Compound & Symmetry & Case & Functional & Remark & Result \\
\hline
MoNi$_3$ & Pmmm & - & GAM & - & DOS within ~0.2 eV of E$_F$ 1.148 states/eV per atom; avg. Fermi velocity v$_F$ 2.556 10⁵ m/s; ΔE (vs. Pmmn phase) 72.92 meV per atom \\
FePd7 & Fm-3m & +0.75% biaxial strain in the (110) plane & LDA & - & DOS within ~0.2 eV of E$_F$ 1.347 states/eV per atom; spin polarisation of the electronic states near the Fermi level -27.13 %; maximum atom-resolved spin moment 3.288 Bohr magnetons; MAE per atom (> 0 for easy axis) -0.002 meV per atom; MCA energy density (+ easy axis, − easy plane) -0.022 MJ/m³; atomic orbital magnetic moment (most magnetic element) 0.073 Bohr magnetons \\
WNi2 & I4/mmm & - & WC & - & DOS within ~0.2 eV of E$_F$ 0.622 states/eV per atom; avg. Fermi velocity v$_F$ 1.850 10⁵ m/s \\
V$_4$Mn$_5$ & I4/mmm & - & PBEsol & - & DOS within ~0.2 eV of E$_F$ 0.968 states/eV per atom \\
MoRu$_3$Ni$_2$ & Amm2 & +2% uniaxial strain along [100], other dimensions held & PBEsol & - & DOS within ~0.2 eV of E$_F$ 1.065 states/eV per atom; E$_{strained}$ − E$_{unstrained}$ 7.995 meV per atom; uniaxial stress (+ tensile, − compressive) 10.07 GPa \\
BaPbAu$_2$As$_2$ & P$\bar{3}$m1 & +1.6% biaxial strain in the (11-20) plane & MVS & - & DOS within ~0.2 eV of E$_F$ 0.142 states/eV per atom \\
TaNb9 & P4/mmm & - & r2SCAN & - & DOS within ~0.2 eV of E$_F$ 1.519 states/eV per atom \\
V$_3$Ta$_2$Al & P4/mmm & - & HISS+SOC & doubtful: the run may have ended in a false, metastable or unconverged electronic or spin state & DOS within ~0.2 eV of E$_F$ 0.598 states/eV per atom \\